Computed values

crystal  case  theory  remark  quadrupole coupling C_Q of ¹⁷O [MHz]  field-gradient asymmetry η
a-InGaZnO$_4$ (cooling rate 270 K/ps)  O atom (bonded to 1 In and 2 Ga; 3.42 Å from the defect) at interstitial H (charge -1; as a hydroxyl; nearest metals Zn at 2.6 Å, Zn at 2.7 Å, Zn at 2.8 Å, In at 2.9 Å and In at 3.3 Å)  DFT (r2SCAN)  such values missed their lab check; a learned potential made the glass; metals trap two of the electrons, and in HSE06 such forms are almost never as stable as charge +1; includes a lasting rearrangement of the glass  5.61  0.33